Computed values

r2SCAN+rVV10 gives hexagonal Zr5Si3(10-10)/tetragonal AuBr(001) (remark: this method failed a lab check: work of separation) a work of separation (WoS) of 2.56 J/m2.